{"compound": "wurtzite GaN with 8.33% In on the cation sublattice", "system": "(0001)-oriented film at +1% biaxial strain, single Ga44In4N48 special quasirandom structure, lowest unconstrained polarization-switching path found for 48 formula units", "method": "HSE06 on r2SCAN+rVV10 geometries", "remark": "not checked against measurements", "transition-state energy for polarization switching, relative to the initial polar state [meV per formula unit]": 104.2}
{"compound": "Ta,N-codoped polar orthorhombic ZrO2 (Pca2₁) with Ta on 6.25% of cation sites and N on 3.12% of anion sites", "system": "unstressed, one Zr30Ta2O62N2 SQS, uniform polarization inversion, SA-type oxygen displacement across the cation planes, Pbcm structure on the path", "method": "DFT (r2SCAN)", "remark": "not checked against measurements", "transition-state energy for polarization switching, relative to the initial polar state [meV per formula unit]": 140.9, "energy difference between the reversed and initial states at fixed dopant positions [meV per formula unit]": 7.0, "half of the polarisation reversal 2P_s along the c-axis [μC cm⁻²]": 68.0}
{"compound": "wurtzite GaN with Gd on 33.3% of the cation sites", "system": "(0001) film at 0% biaxial strain, one quasi-random Ga32Gd16N48 cell, lowest unconstrained path found for polarization reversal in 48 formula units", "method": "DFT (r2SCAN)", "remark": "not checked against measurements", "transition-state energy for polarization switching, relative to the initial polar state [meV per formula unit]": 44.0}
{"compound": "Sc-substituted polar orthorhombic ZrO2 with Sc on 12.5% of cation sites and 3.12% of the O sites vacant to compensate it", "system": "film orientation (001), biaxial strain +2%, one Zr28Sc4O62 SQS, switching path: uniform, via Pbcm, oxygen through the cation planes", "method": "DFT (LDA)", "remark": "not checked against measurements; the polar phase is strongly distorted", "transition-state energy for polarization switching, relative to the initial polar state [meV per formula unit]": 161.9, "energy difference between the reversed and initial states at fixed dopant positions [meV per formula unit]": 12.5, "half of the polarisation reversal 2P_s along the c-axis [μC cm⁻²]": 73.7}
{"compound": "polar orthorhombic (Pca21) Hf0.5Zr0.5O2 with Sr on 6.25% of the cation sites and compensating vacancies on 3.12% of the O sites", "system": "(111) film at 0% biaxial strain, one quasi-random Hf15Zr15Sr2O62 cell, uniform polarization reversal with oxygen crossing the cation planes, through Pbcm", "method": "DFT-PBEsol", "remark": "not checked against measurements", "transition-state energy for polarization switching, relative to the initial polar state [meV per formula unit]": 133.1, "energy difference between the reversed and initial states at fixed dopant positions [meV per formula unit]": 0.6, "half of the polarisation reversal 2P_s along the c-axis [μC cm⁻²]": 62.6}
{"compound": "wurtzite GaN with 33.3% Lu on the cation sublattice", "system": "(0001)-oriented film at -3% biaxial strain, single Ga32Lu16N48 special quasirandom structure, lowest unconstrained polarization-switching path found for 48 formula units", "method": "DFT (LDA)", "remark": "not checked against measurements", "transition-state energy for polarization switching, relative to the initial polar state [meV per formula unit]": 83.5}
{"compound": "polar Pca2₁ phase of Hf0.5Zr0.5O2 with 12.5 cat.% Ti", "system": "(001)-oriented film at +2% epitaxial strain, biaxial, one Hf14Zr14Ti4O64 special quasirandom structure, uniform switching in which polar layers become spacers and vice versa", "method": "DFT-PBEsol", "remark": "not checked against measurements", "transition-state energy for polarization switching, relative to the initial polar state [meV per formula unit]": 0.9, "energy difference between the reversed and initial states at fixed dopant positions [meV per formula unit]": -4.4, "half of the polarisation reversal 2P_s along the c-axis [μC cm⁻²]": 39.1}
{"compound": "Mg/Ta co-substituted Pca2₁ HfO2 (Mg on 3.12% of cation sites, Ta on 6.25% of cation sites)", "system": "unstressed, one Hf29Ta2MgO64 SQS, uniform polarization inversion, SA-type oxygen displacement across the cation planes, Pbcm structure on the path", "method": "DFT-PBEsol", "remark": "not checked against measurements", "transition-state energy for polarization switching, relative to the initial polar state [meV per formula unit]": 164.9, "energy difference between the reversed and initial states at fixed dopant positions [meV per formula unit]": -1.1, "half of the polarisation reversal 2P_s along the c-axis [μC cm⁻²]": 68.4}
{"compound": "Zn-substituted polar orthorhombic Hf0.5Zr0.5O2 with Zn on 3.12% of cation sites and 1.56% of the O sites vacant to compensate it", "system": "(001)-oriented film at -2% biaxial strain, single Zr16Hf15ZnO63 special quasirandom structure, lowest unconstrained polarization-switching path found for 32 formula units", "method": "DFT-PBEsol", "remark": "not checked against measurements; the path passes a structure below both polar states", "transition-state energy for polarization switching, relative to the initial polar state [meV per formula unit]": 27.3}
{"compound": "Sr-substituted polar orthorhombic Hf0.75Zr0.25O2 with Sr on 3.12% of cation sites and 1.56% of the O sites vacant to compensate it", "system": "fully relaxed at zero stress, one Hf23Zr8SrO63 special quasirandom structure, uniform switching path that exchanges the polar and spacer layers", "method": "DFT-PBEsol", "remark": "not checked against measurements; another path to the same state is lower", "transition-state energy for polarization switching, relative to the initial polar state [meV per formula unit]": 96.0}
{"compound": "Ge/Ti co-substituted Pca2₁ ZrO2 (Ge on 6.25% of cation sites, Ti on 6.25% of cation sites)", "system": "zero pressure, single Zr28Ge2Ti2O64 SQS realization, lowest switching path found with all atoms free to move independently, 32 f.u.", "method": "DFT-PBEsol", "remark": "not checked against measurements; the polar phase is strongly distorted; the path passes a structure below both polar states", "transition-state energy for polarization switching, relative to the initial polar state [meV per formula unit]": 2.8}
{"compound": "Sc-doped polar orthorhombic (Pca2_1) ZrO2 with Sc on 6.25% of cation sites, compensating vacancies on 1.56% and uncompensated vacancies on 3.12% of the O sites", "system": "unstressed, one Zr30Sc2O61 SQS, uniform polarization inversion, SA-type oxygen displacement across the cation planes, Pbcm structure on the path", "method": "HSE06 on r2SCAN+rVV10 geometries", "remark": "not checked against measurements", "transition-state energy for polarization switching, relative to the initial polar state [meV per formula unit]": 163.3}